Q: What does r2SCAN+rVV10 give for LaSc3Co4Ge2Si2 in I4mm?
A: The energy of formation is -0.64 eV/atom.

Q: What does hybrid DFT (HSE06) give for triclinic Ga3Al3P5As in P1, triclinic?
A: The energy of formation is -0.61 eV/atom.

Task: estimate the DFT-PBEsol result for Ti3Zn2Ga in P4/mmm.
Answer: energy of formation -0.33 eV/atom

Task: estimate the r2SCAN+SOC result for tetragonal Ga2NbTa2 in P4/mbm, tetragonal.
Answer: energy of formation -0.37 eV/atom

Task: estimate the DFT (r2SCAN) result for orthorhombic NiRh2 in Pmmn, orthorhombic.
Answer: energy of formation 0.04 eV/atom

Q: What does DFT-PBEsol give for monoclinic VNiO4 in C2/c, monoclinic?
A: The energy of formation is -1.65 eV/atom.

Task: estimate the DFT (r2SCAN) result for tetragonal Pd2PtIrCo4Si4 in I-42m, tetragonal.
Answer: energy of formation -0.38 eV/atom

Task: estimate the AM05 result for rhombohedral Al6Pt2W3Nb in R3m, rhombohedral (remark: doubtful: it includes the strain energy of another functional's geometry).
Answer: energy of formation -0.41 eV/atom

Task: estimate the DFT (r2SCAN) result for monoclinic W3Si5Ge in C2, monoclinic.
Answer: energy of formation -0.14 eV/atom

Q: What does DFT (r2SCAN) give for monoclinic SnBi2FeO6 in P21/c, monoclinic?
A: The energy of formation is -1.42 eV/atom.

Task: estimate the DFT (r2SCAN) result for Co4Ag5Cu3 in P3m1 (remark: doubtful: it includes the strain energy of another functional's geometry).
Answer: energy of formation 0.21 eV/atom

Q: What does mBEEF give for In5PAs2Sb2 in Imm2?
A: The energy of formation is -0.25 eV/atom.